r²SCAN+D3(BJ) predicts that a phosphorus dopant on a sulfur site (P$_{S}$) (next to 1 Nb and 2 W) in orthorhombic MoWNb$_{2}$S$_{8}$ (space group Pmm2, No. 25) (1 in 16) has a ΔE$_{sub}$ of 2.06 eV.
DFT-LDA predicts that a cadmium dopant on an indium site (Cd$_{In}$) (next to 3 As and 1 Sb) in trigonal AlIn$_{2}$Sb$_{2}$As (space group P3m1, No. 156) (25% Cd) (remark: doubtful) has a net magnetic moment of the simulation cell (spin only) of 0.000 Bohr magnetons and a largest single-site spin moment (m$_{max}$) of 0.000 Bohr magnetons.
In experiments on FeCo (Pm-3m), the ordered moment is 2.9 μB (for Fe, ordered alloy, neutron diffraction and magnetometer). DFT (PBE) gives monoclinic FeCo (space group P2$_{1}$/m, No. 11) a density of electronic states g(E) within roughly 0.2 eV on either side of the Fermi level of 0.851 states/eV per atom, an average v$_{F}$ of 3.342 10⁵ m/s, a spin polarization P close to the Fermi level of -65.24 % and a largest single-site spin moment (m$_{max}$) of 2.667 Bohr magnetons.
PET-OMat-S (machine-learned potential) gives the neutral cadmium vacancy (V$_{Cd}$) in rhombohedral Al$_{4}$Cd (space group R$\bar{3}$m, No. 166) (35-atom cell, Cd-rich) a defect formation energy of -0.14 eV.
DFT (PBEsol) gives the (0001) face of rhombohedral ReW$_{4}$ (space group R$\bar{3}$m, No. 166) (13.6 Å film) a density of electronic states g(E) within roughly 0.2 eV on either side of the Fermi level of 0.557 states/eV per atom.
r2SCAN meta-GGA predicts that the (100) surface of GeSi2C2Sn (space group I-4m2) (7.0 Å film) has a density of electronic states g(E) within roughly 0.2 eV on either side of the Fermi level of 0.229 states/eV per atom.
Measurements on bulk MoC (phase not stated) find a band gap of 0 eV (a metal, no gap). DFT (PBEsol) predicts that the (10$\bar{1}$0) face of hexagonal MoC (space group P6$_{3}$/mmc, No. 194) (10.0 Å film) has a computed band gap E$_{g}$ of 0.00 eV.
DFT (PBEsol) gives the neutral cadmium vacancy (V$_{Cd}$) in trigonal Zn$_{2}$CdS$_{3}$ (space group P3m1, No. 156) (24-atom cell, from the pure elements) (remark: doubtful: it includes the strain energy of another functional's geometry) a defect formation energy of 3.63 eV.
DFT (PBEsol) gives a slab model of the (110) surface of FeNi (about 10 Å thick, with Al for the outermost Fe) a vacuum work function of 4.62 eV.
DFT (PBEsol) gives the (11$\bar{2}$0) face of rhombohedral ZnMgO$_{2}$ (space group R3m, No. 160) (6.5 Å film) an electron affinity (EA) of 3.27 eV.
r2SCAN meta-GGA predicts that a neutral Si vacancy (4-fold site) in LaIrSi3 (space group I4mm) (25-atom cell) has a density of electronic states g(E) within roughly 0.4 eV on either side of the Fermi level of 0.338 states/eV per atom.
DFT-LDA gives a sheet of MoO2Br2 (space group Cc) (1 layer) a valence band maximum below the vacuum level of 6.79 eV.
DFT (PBEsol) gives the (0 0 1) face of Ruddlesden-Popper PbBa$_{2}$O$_{4}$ (6.6 Å film) a computed minimum direct energy gap of 1.872 eV.
r2SCAN meta-GGA predicts that the (1 0 0) face of tetragonal SnNi$_{2}$LaSi (space group I4mm, No. 107) (4.3 Å film) has a specific surface energy of 1.20 J/m².
WC gives a slab model of the (001) surface of AuPd (about 12 Å thick ({111} on the underlying cubic axes), with Pt for the outermost Pd) a density of electronic states g(E) within roughly 0.2 eV on either side of the Fermi level of 0.861 states/eV per atom.
DFT (PBEsol) gives the (10$\bar{1}$0) face of hexagonal InSc$_{2}$ (space group P6$_{3}$/mmc, No. 194) (17.3 Å film) a computed band gap E$_{g}$ of 0.00 eV.
HSE06@PBE gives the (010) surface of Be2CdZnTe3Se (space group Cm) (10.3 Å film) an electron affinity (EA) of 3.20 eV.
PW91 gives the (1 0 0) face of orthorhombic Co$_{2}$CSe (space group Pmn2$_{1}$, No. 31) (7.0 Å film) (remark: doubtful: it includes the strain energy of another functional's geometry) a specific surface energy of 0.61 J/m².
Experimentally, HfC (phase not stated) has a mean surface energy of 1.825 J/m² (1773 K, multiphase equilibrium). DFT (PBE) gives the (0 0 1) face of NaCl-type HfC (7.0 Å film) a specific surface energy of 1.77 J/m².
DFT (PBEsol) predicts that orthorhombic Sn$_{4}$Cu$_{3}$Au (space group Cmce, No. 64) has an E$_{form}$ of -0.10 eV per atom.
DFT (PBEsol) predicts that Zr2TaWC4 (space group P-1) has a lattice parameter a of 3.187 Å, a cell length b of 5.519 Å, a lattice constant c of 5.552 Å, a mass density of 10.73 g/cc, an average nearest-neighbor distance of 2.229 Å and a mean interatomic distance between tantalum and its 6 nearest neighbouring atoms of 2.220 Å.
As measured, MnAu4 (I4/m) has a = 6.45, c = 4.03 Å (D1a) and a density of 16.7 g/cm³ (ordered tetragonal). DFT (PBEsol) predicts that MnAu4 (space group I4/m) has a lattice parameter a of 6.428 Å, a lattice constant c of 3.959 Å, a mass density of 17.11 g/cc, an average nearest-neighbor distance of 2.812 Å and a shortest interatomic distance of 2.810 Å.
PBE+D3 predicts that GaLu3O6 (space group R3) has an E$_{form}$ of -3.11 eV per atom.
BLYP predicts that rhombohedral Ti$_{3}$N$_{2}$ (space group R$\bar{3}$c, No. 167) has a computed band gap E$_{g}$ of 0.00 eV.
DFT (PBEsol) predicts that the (11$\bar{2}$0) face of rhombohedral AgLaO$_{2}$ (space group R$\bar{3}$m, No. 166) (7.6 Å film) has a specific surface energy of 0.72 J/m².
DFT (PBEsol) predicts that a 2D form of BiSb$_{3}$TeSe$_{5}$ has a computed band gap E$_{g}$ of 0.53 eV.
DFT (PBEsol) predicts that Sc3B5N8 (space group Cm) has an E$_{form}$ of -1.16 eV per atom.
DFT (PBEsol) gives the (1 0 0) face of tetragonal Fe$_{2}$CaP$_{2}$ (space group I4/mmm, No. 139) (7.6 Å film) a specific surface energy of 2.12 J/m².
DFT (PBEsol) predicts that a fluorine dopant on an oxygen site (F$_{O}$) (2-fold site) in tetragonal V$_{4}$SrCs$_{2}$O$_{12}$ (space group P4/mmm, No. 123) (8.33% F) has a computed max. energy gap near E$_{F}$ of 2.130 eV and a computed energy of the lowest unoccupied state relative to the highest occupied state of 0.000 eV.
HSE06@PBE gives a slab model of the (10$\bar{1}$0) surface of MgSr$_{2}$H$_{6}$ (about 9 Å thick (on the ordered crystal's own axes), with Cl for the outermost H) a valence band maximum below the vacuum level of 4.68 eV.
DFT (PBEsol) gives rhombohedral NbTaNa$_{2}$O$_{6}$ (space group R3, No. 146) (remark: doubtful) a hole conductivity effective mass (directional harmonic mean) of 4.610 m₀.
HSE06 hybrid DFT predicts that the (11-20) surface of Sn2SSe (space group R-3m) (8.4 Å film) has a valence band maximum below the vacuum level of 5.02 eV.